Within r2SCAN+D4, MoPo2 (P63/mmc) is found to have a crystallographic density D_x of 10.11 g/cm³ and an energy above the lowest-energy combination of other phases of 68 meV atom⁻¹.
EuAg (Pnma) was studied in DFT (PBE), where its crystallographic density D_x equals 7.37 g/cm³, its energy above the lowest-energy combination of other phases equals -27 meV atom⁻¹, its E_coh per atom equals 2.56 eV atom⁻¹ and its N(E_F) equals 0.84 per eV per atom.
Ag3AuTe2 (P21) was studied in DFT (PBE), where its crystallographic density D_x equals 8.79 g/cm³, its energy above the lowest-energy combination of other phases equals 21 meV atom⁻¹ and its E_coh per atom equals 2.62 eV atom⁻¹. In the lab, Ag3AuTe2 (I4132) shows a density of 8.85 g/cm³.
Within HSE06 hybrid DFT, ZrOF2 (zirconyl fluoride) (P4/mmm) is found to have a calculated direct gap E_g^dir of 4.97 eV.
Within r2SCAN meta-GGA, ScNi2Ge2 (I4/mmm) is found to have a net magnetization of 0.00 μB per atom.
UPtAs (P-3m1) was studied in r2SCAN meta-GGA, where its crystallographic density D_x equals 13.34 g/cm³, its E_coh per atom equals 5.68 eV atom⁻¹ and its N(E_F) equals 0.626 per eV per atom.
Within r2SCAN+rVV10, Mg3BiSb (P3m1) is found to have a crystallographic density D_x of 5.02 g/cm³, an energy above the lowest-energy combination of other phases of 2 meV atom⁻¹ and an E_coh per atom of 2.55 eV atom⁻¹.
PdSnF8 (Imm2) (compare: mixture) was studied in RPBE, where its V_0 (RPBE) equals 15.24 Å^3/atom and its E_form (GGA-RPBE) equals -1.654 eV atom⁻¹.
Within r2SCAN meta-GGA, CaGe(BO3)2 (P-31c) is found to have a calculated electronic band gap of 5.01 eV.
Within r2SCAN+rVV10, SbO2 (antimony tetroxide) (Pna21) is found to have a formation energy from the elements of -1.57 eV atom⁻¹. As measured, it has a formation enthalpy of -907.5 kJ/mol for Sb2O4 (cervantite, 298.15 K).
1T-iron(II) iodide was studied in r2SCAN+U+rVV10, where its formation energy from the elements equals -0.43 eV atom⁻¹. Measurements on it find a formation enthalpy of -113 kJ/mol (298 K).
Within r2SCAN meta-GGA, NaLaNbMoO6 (P21) is found to have a crystallographic density D_x of 5.88 g/cm³ and an E_coh per atom of 6.21 eV atom⁻¹.
ZrReP (Pnma) was studied in DFT (PBE), where its net magnetization equals 0.00 μB per atom.
Within r2SCAN meta-GGA, ScAuAl (P-62m) is found to have an average volume per atom of 18.4 Å^3/atom.
Mn3Co3SiP2 (P-6) was studied in DFT (PBE), where its formation energy from the elements equals -0.54 eV atom⁻¹.
K2ZnCl2F2 (I4/mmm) was studied in DD-r2SCANH with spin-orbit coupling, where its calculated electronic band gap equals 8.47 eV.